Calculated properties

As3 K1 Mg2 Mn2 (space group No. 99); r2SCAN; computed direct band gap 0.93 eV